Simulation summary

SrPdGa (P21/c, monoclinic) | r2SCAN | states at the Fermi level per eV per atom of its element (Sr 4d): 0.27 | states at the Fermi level per eV per atom of its element (Pd 4d): 0.12 | states at the Fermi level per eV per atom of its element (Ga 4s): 0.030 | states at the Fermi level per eV per atom of its element (Ga 4p): 0.55
CaNiIr2Al4 (R-3m) | r2SCAN | states at the Fermi level per eV per atom of its element (Ca 3d): 0.34 | states at the Fermi level per eV per atom of its element (Ni 3d): 0.42 | states at the Fermi level per eV per atom of its element (Ir 5d): 0.37 | states at the Fermi level per eV per atom of its element (Al 3p): 0.24
U3Hf2ZrN6 (C2/m, monoclinic) | r2SCAN | states at the Fermi level per eV per atom of its element (U 6d): 0.28 | states at the Fermi level per eV per atom of its element (U 5f): 0.74 | states at the Fermi level per eV per atom of its element (Hf 5d): 0.21 | states at the Fermi level per eV per atom of its element (Zr 4d): 0.33 | states at the Fermi level per eV per atom of its element (N 2p): 0.051
CuPuZrS4 (Imma, orthorhombic) | r2SCAN | states at the Fermi level per eV per atom of its element (Cu 3d): 0.009 | states at the Fermi level per eV per atom of its element (Pu 6d): 0.027 | states at the Fermi level per eV per atom of its element (Pu 5f): 1.22 | states at the Fermi level per eV per atom of its element (Zr 4d): 0.095 | states at the Fermi level per eV per atom of its element (S 3p): 0.017
HfZr2Pd4As4 (Pm, monoclinic) | r2SCAN | states at the Fermi level per eV per atom of its element (Hf 5d): 0.18 | states at the Fermi level per eV per atom of its element (Zr 4d): 0.17 | states at the Fermi level per eV per atom of its element (Pd 4d): 0.062 | states at the Fermi level per eV per atom of its element (As 4s): 0.004 | states at the Fermi level per eV per atom of its element (As 4p): 0.060
Ta2MoCo9 (P4/mmm) | r2SCAN | states at the Fermi level per eV per atom of its element (Ta 5d): 0.081 | states at the Fermi level per eV per atom of its element (Mo 4d): 0.13 | states at the Fermi level per eV per atom of its element (Co 3d): 0.55
EuPtSb (Pnma, orthorhombic) | r2SCAN | states at the Fermi level per eV per atom of its element (Eu 5d): 0.31 | states at the Fermi level per eV per atom of its element (Eu 4f): 1.17 | states at the Fermi level per eV per atom of its element (Pt 5d): 0.29 | states at the Fermi level per eV per atom of its element (Sb 5s): 0.029 | states at the Fermi level per eV per atom of its element (Sb 5p): 0.38
LaIrAl2 (Cmcm, orthorhombic) | r2SCAN | states at the Fermi level per eV per atom of its element (La 5d): 1.02 | states at the Fermi level per eV per atom of its element (La 4f): 0.084 | states at the Fermi level per eV per atom of its element (Ir 5d): 0.38 | states at the Fermi level per eV per atom of its element (Al 3p): 0.52